First-principles data

With r2SCAN, we obtain for S substituting for Se (6-fold site) in Y4Se3O2 (space group C2/m) (1 in 9) a density of states within about 0.4 eV of the Fermi level of 0.306 states/eV per atom. Calculations on Br_Te in USbTe (space group P4/nmm, #129) (1-in-8 replacement) with r2SCAN yield a density of states within about 0.4 eV of the Fermi level of 0.795 states/eV per atom, a spin polarisation near the Fermi level of 75.17 %, a net spin moment of the cell of 21.96 μB and a largest spin moment on one atom of 2.579 μB. Calculations on Bi_Ge (5-fold site) in Pt4TaY2Ge3 (space group C222, #21) (1-in-9 replacement) with PBEsol yield a density of states within about 0.4 eV of the Fermi level of 0.541 states/eV per atom. Calculations on GaIn3Cu2 (space group P-4m2, #115) with HSE06 yield a density of states within about 0.4 eV of the Fermi level of 0.270 states/eV per atom. With LDA, we obtain for As_N in PdCo2FeN (space group P2/m, #10) (1-in-6 replacement) a density of states within about 0.4 eV of the Fermi level of 1.077 states/eV per atom, a spin polarisation near the Fermi level of -48.06 %, a net spin moment of the cell of 31.16 μB and a largest spin moment on one atom of 2.596 μB. With PBEsol, we obtain for Au_Fe (site 1 of 2) in Ni2Fe (space group P-62m, #189) (1-in-9 replacement) a density of states within about 0.4 eV of the Fermi level of 0.973 states/eV per atom, a spin polarisation near the Fermi level of -46.12 %, a net spin moment of the cell of 32.65 μB and a largest spin moment on one atom of 2.713 μB. With r2SCAN, we obtain for TiRhZn (space group Cmcm) a density of states within about 0.4 eV of the Fermi level of 0.561 states/eV per atom. With SOGGA11, we obtain for a neutral Pt-on-Pd antisite (site 7 of 7) in Pt3Pd13 (space group Amm2) (32-atom cell) a density of states within about 0.4 eV of the Fermi level of 1.686 states/eV per atom. With r2SCAN, we obtain for PtLa (space group Cmcm, #63) a density of states within about 0.4 eV of the Fermi level of 0.684 states/eV per atom. With r2SCAN, we obtain for Vac_W[0] in W2Nb5 (space group I4/mmm, #139) (35-atom supercell) a density of states within about 0.4 eV of the Fermi level of 1.039 states/eV per atom. Calculations on N_C (next to 4 Si) in WSi2C3 (space group P3m1, #156) (1-in-12 replacement) with BEEF-vdW yield a density of states within about 0.4 eV of the Fermi level of 0.361 states/eV per atom. Calculations on Ce_Nb (4-fold site) in γ-Nb4N3 (space group I4/mmm, #139) (doped with 12.5% cerium) with PBEsol yield a density of states within about 0.4 eV of the Fermi level of 0.593 states/eV per atom. With HSE06, we obtain for Pt substituting for Co (site 1 of 3) in La2Co5B4 (space group Fmmm) (1 in 15) a density of states within about 0.4 eV of the Fermi level of 0.275 states/eV per atom. With WC, we obtain for Ga3Al5Cd6Pt2Sr4 (space group Fmm2, #42) a density of states within about 0.4 eV of the Fermi level of 0.441 states/eV per atom. With HSE06, we obtain for Vac_P[0] in NiYP (space group P6_3/mmc, #194) (36-atom supercell) a density of states within about 0.4 eV of the Fermi level of 0.341 states/eV per atom. Calculations on Ge4Bi3InTe10 (space group Pm, #6) with HSEsol yield a density of states within about 0.4 eV of the Fermi level of 0.179 states/eV per atom. Calculations on NbHf3Sc2N6 (space group C2/m, #12) with HSE06 yield a density of states within about 0.4 eV of the Fermi level of 0.206 states/eV per atom. Calculations on Ge_Ti in Cr3Si-type PtTi3 (1-in-24 replacement) with r2SCAN+SOC yield a density of states within about 0.4 eV of the Fermi level of 1.075 states/eV per atom. Calculations on CuY2Te (space group P2_1/m, #11) with BLYP yield a density of states within about 0.4 eV of the Fermi level of 0.771 states/eV per atom. Calculations on fluorite-type PtSn2 (space group Fm-3m) with HSE06 (remark: doubtful) yield a density of states within about 0.4 eV of the Fermi level of 0.258 states/eV per atom. With HISS, we obtain for Tl substituting for Al (4-fold site) in Sr2Ag4ZnAl3 (space group P-4m2) (1 in 12) a density of states within about 0.4 eV of the Fermi level of 0.429 states/eV per atom. With HSE06, we obtain for BaSrAg2Zn2 (space group P-3m1) a density of states within about 0.4 eV of the Fermi level of 0.583 states/eV per atom. Calculations on PdCuIr2 (space group F222, #22) with HSE06 yield a density of states within about 0.4 eV of the Fermi level of 0.565 states/eV per atom. Calculations on W_Ti in TiS (titanium monosulfide) (space group P-6m2, #187) (1-in-18 replacement) with PBEsol yield a density of states within about 0.4 eV of the Fermi level of 0.363 states/eV per atom.